{"compound": "Si7GeSn6", "space_group": "Imm2, no. 44", "system": "P = 8 GPa", "method": "r²SCAN", "longest distance from Ge to its first shell of neighbours [Å]": 2.536, "change in volume [%]": -9.292}
{"compound": "TiSHCl", "space_group": "R3m, no. 160", "system": "+0.8% biaxial strain parallel to (0001)", "method": "LDA", "electron effective mass [m_e]": 1.27}
{"compound": "ordered In0.5Ga0.5BAs2", "space_group": "P1, no. 1", "system": "+1.5% (001) biaxial strain, out-of-plane dimension fixed", "method": "HSE", "calculated smallest direct gap [eV]": 0.792}
{"compound": "Sc8Au6ZnIn", "space_group": "C2/m, no. 12", "method": "r²SCAN", "density [g/cm³]": 9.069, "mean distance to the nearest neighbour [Å]": 2.867, "lattice constant a [Å]": 16.00, "lattice constant b [Å]": 4.795, "lattice constant c [Å]": 8.341, "β of the conventional cell [°]": 99.80}
{"compound": "W2Mo2CrN5", "space_group": "P3m1, no. 156", "system": "uniaxially strained by -1.5% along [0001]", "method": "GAM", "density of states within about 0.2 eV of the Fermi level [states/eV per atom]": 0.696, "energy relative to the unstrained cell [meV/atom]": 4.288, "uniaxial stress, positive in tension [GPa]": -8.947}
{"compound": "TaAs", "space_group": "Fm-3m, no. 225", "method": "SOGGA11", "density of states within about 0.2 eV of the Fermi level [states/eV per atom]": 0.826, "mean Fermi velocity [10⁵ m/s]": 6.109, "shear modulus (Hill average) [GPa]": 53.79, "Young's modulus (Hill average) [GPa]": 144.5, "elastic constant C11 [GPa]": 347.2, "elastic constant C12 [GPa]": 56.26}
{"compound": "ordered In0.25Al0.75Sb0.75As0.25", "space_group": "P3m1, no. 156", "system": "+2% biaxial strain parallel to (11-20)", "method": "r²SCAN", "strain normal to the (11-20) plane [%]": -1.197}
{"compound": "Ba2PdNiSb2", "space_group": "P-6m2, no. 187", "system": "+2.4% biaxial strain parallel to (0001)", "method": "r²SCAN", "volume [Å³/atom]": 30}
{"compound": "Cl", "space_group": "Cmce, no. 64", "method": "HSE06+D3", "remark": "doubtful", "hole mass (harmonic mean over directions) [m_e]": 2.509}
{"compound": "NiGe", "space_group": "P213", "system": "+2% uniaxial strain along [111]", "method": "PET-MAD-S 1.6 (machine-learned potential)", "energy relative to the unstrained cell [meV/atom]": 1.329, "uniaxial stress, positive in tension [GPa]": 1.675}
{"compound": "CdGa4As4Se", "space_group": "R3m", "system": "+3% uniaxial strain along [11-20]", "method": "r²SCAN", "volume [Å³/atom]": 24}
{"compound": "IrPtAg2Al4", "space_group": "P4mm, no. 99", "system": "uniaxially strained by +3% along [100]", "method": "MS-PBEl", "volume [Å³/atom]": 15}
{"compound": "Sr2IrO4", "space_group": "I4/mmm", "method": "LAK", "remark": "doubtful: it includes the strain energy of another functional's geometry", "formation energy [eV/atom]": -2.2}
{"compound": "Cs3NbO8", "space_group": "I-42m, no. 121", "method": "r²SCAN", "elastic constant C33 [GPa]": 43.98, "elastic constant C44 [GPa]": 8.61, "Poisson's ratio (Hill average)": 0.325, "longitudinal speed of sound in a polycrystal [km/s]": 3.228, "transverse speed of sound in a polycrystal [km/s]": 1.643, "elastic Debye temperature [K]": 205.1}
{"compound": "MoNi3", "space_group": "Pmmm", "method": "HSE", "lowest optical phonon at the zone centre (negative if imaginary) [cm⁻¹]": 117.6}
{"compound": "Hf3V2C3N2", "space_group": "I4/mmm, no. 139", "method": "r²SCAN", "volume [Å³/atom]": 11}
{"compound": "TaTi2Se6", "space_group": "C2/m, no. 12", "system": "-1.2% biaxial strain parallel to (001)", "method": "optB88-vdW", "density of states within about 0.2 eV of the Fermi level [states/eV per atom]": 0.439}
{"compound": "KNbO3", "space_group": "Pm-3m, no. 221", "system": "under uniaxial strain of +3% in the [001] direction, other dimensions fixed", "method": "HSE06+BSE", "median energy of the optical transitions [eV]": 5.030}
{"compound": "ordered LaBiO2I1.5Br0.5", "space_group": "I4mm, no. 107", "method": "r2SCAN+D3(BJ)", "volume [Å³/atom]": 25}
{"compound": "TaW2Ge", "space_group": "Ama2, no. 40", "method": "r²SCAN", "calculated band gap [eV]": 0.0}
{"compound": "Hg3Zn3SSe5", "space_group": "P3m1, no. 156", "system": "+1.2% biaxial strain parallel to (0001)", "method": "HSE12s", "calculated band gap [eV]": 0.7}
{"compound": "BaSrZrS4", "space_group": "I4mm, no. 107", "method": "r²SCAN", "hole mass (harmonic mean over directions) [m_e]": 0.875}
{"compound": "ordered Hg0.75Zn0.25Te", "space_group": "Pc, no. 7", "method": "SCAN+rVV10", "remark": "doubtful: it includes the strain energy of another functional's geometry", "energy relative to the I-42m order [meV/atom]": 2.960}
{"compound": "MoMnIrGe", "space_group": "F-43m, no. 216", "method": "HSE", "remark": "doubtful: it includes the strain energy of another functional's geometry", "formation energy [eV/atom]": -0.3}
{"compound": "Sc2Au2In3", "space_group": "C2/m, no. 12", "method": "r²SCAN", "formation energy [eV/atom]": -0.5}
{"compound": "InNi4", "space_group": "Immm, no. 71", "system": "with the lattice vectors of PtNi4", "method": "GGA-PBEsol", "density of states within about 0.2 eV of the Fermi level [states/eV per atom]": 1.316, "spin polarisation near the Fermi level [%]": -43.35, "largest spin moment on one atom [μB]": 0.309}
{"compound": "C20H16Br4FeS8Se8", "space_group": "P-1, no. 2", "method": "optB88-vdW", "density of states within about 0.4 eV of the Fermi level [states/eV per atom]": 0.128, "spin polarisation near the Fermi level [%]": -42.37, "largest spin moment on one atom [μB]": 3.579}
{"compound": "Ba2MnP2O8", "space_group": "C2/m, no. 12", "system": "-0.8% biaxial strain parallel to (001)", "method": "HISS", "electron effective mass [m_e]": 0.83}
{"compound": "C3H5AuClN", "space_group": "P21/m", "method": "r2SCAN+D4", "electron effective mass [m_e]": 2.42}
{"compound": "Ag2CdSnSSe3", "space_group": "Amm2", "method": "r²SCAN", "lattice constant a [Å]": 8.409, "lattice constant b [Å]": 8.388, "lattice constant c [Å]": 12.37, "density [g/cm³]": 5.449, "mean distance to the nearest neighbour [Å]": 2.533}
{"compound": "Ni4BGe", "space_group": "P4/mmm, no. 123", "system": "with the lattice vectors of Ni4BSi", "method": "HSE", "bulk modulus [GPa]": 248}
{"compound": "Ru2VCr2N5", "space_group": "R3m", "method": "MACE-MPA-0 (machine-learned potential)", "remark": "without LO-TO splitting", "highest zone-center phonon [cm-1]": 470}